Computed values

compound, symmetry, method, remark, transverse speed of sound in a polycrystal [km/s], elastic Debye temperature [K]
Sc3TiNi3Pd, C2/c, PET-OMat-S (machine-learned potential), -, 2.437, 324.6
intermetallic Co3GaAl2In, C2/m, SevenNet-l3i5 (machine-learned potential), -, 2.845, 392.1
Ca4H6BrCl, C2/m, r2SCAN, -, 3.318, 448.6
La8Sb2SeS5, Fmmm, PET-MAD-S 1.6 (machine-learned potential), -, 2.464, 268.5
Zr3CN, Imm2, r2SCAN, -, 4.252, 565.4
Ir2Co3, I4/mmm, PBEsol, -, 3.227, 466.3
ordered Cd0.6Zn0.4Te0.2Se0.8, Cm, PET-MAD-S 1.6 (machine-learned potential), -, 1.864, 206.5
Sr4Pd8Bi3Sb, Fmm2, PET-OMat-S (machine-learned potential), -, 1.391, 158.5
SbGaS2Te, Cc, PBEsol, -, 1.493, 163.5
ordered GaAlSTe0.5Se1.5, P1, r2SCAN, -, 2.325, 260.5
Hf4NbMoC5N, P1, PET-MAD-S 1.6 (machine-learned potential), -, 3.433, 500.5
calcium aluminum silicide (Ca2AlSi), Amm2, LDA, -, 3.920, 443.4
Sr2Ca3IrPd, P-1, PET-MAD-S 1.6 (machine-learned potential), -, 1.730, 183.4
intermetallic Zr4CoNi3Bi4, P-43m, MACE-MPA-0 (machine-learned potential), -, 2.411, 293.7
ordered BaNiSi0.25Ge1.75, Cm, r2SCAN, -, 2.354, 280.5
Ta3NbPt4Si4, Pm, PET-OMat-S (machine-learned potential), -, 2.485, 333.9
Sc2S2Te, Immm, PBEsol, -, 2.883, 329.7
intermetallic ZrTaCoNi3, R3m, EAM (force field), -, 2.514, 355.2
intermetallic Ti4Nb3WCu4, I4mm, PBEsol, -, 2.661, 361.4
La2Pd2Pt4Ga, C2, MACE-MPA-0 (machine-learned potential), -, 1.793, 222.7
Hg2Zn3CdS2Se4, P1, Stillinger-Weber (force field), -, 2.127, 244.7
MgAl2SeS3, Cm, PBEsol, -, 2.705, 319.8
ordered MgHf0.75Zr0.25RhGa, P-43m, PET-OMat-S (machine-learned potential), -, 2.204, 285.9
intermetallic ZrV6MnFe, Cm, SevenNet-l3i5 (machine-learned potential), -, 2.004, 282.4
ordered AgSnSi0.5Ge1.5Te4, C2/m, SevenNet-l3i5 (machine-learned potential), -, 1.908, 209.3
Pb3Hg3SeTeS4, Cm, PET-OMAD-S (machine-learned potential), -, 1.004, 110.8
Ca4Cu3AgCo2O4S4, C222, MACE-MPA-0 (machine-learned potential), doubtful: it relaxed to a cell whose proportions differ from the given one's by over 8%, 2.445, 331.9
Ca2PdPtO6, P312, SevenNet-0 (machine-learned potential), -, 2.412, 333.8
intermetallic Zr4Co5RhNi6, Fmmm, PET-OMat-S (machine-learned potential), -, 3.088, 432.9
ordered ZrTe0.75Se0.25, Pm, r2SCAN, -, 2.641, 304.4
yttrium scandium indium nitride (YSc2InN4), Imma, PBEsol, -, 4.616, 659.1
Zr4Se3S, I4mm, MACE-MPA-0 (machine-learned potential), -, 2.527, 303.8